Calculated properties

At the HSE06 level, O vacancy with 2 added H atoms near the monoclinic HfO₂(001)/amorphous SiO₂ interface (6.2 Å into the amorphous SiO2 from interface 1) (remark: one site in one model; a metastable level; its depth differs with its charge; this method missed its lab check) shows a trap level E_t(+2/+1) above E_V of monoclinic HfO₂ of 3.92 eV and a trap level E_t(+1/0) above E_V of monoclinic HfO₂ of 0.50 eV.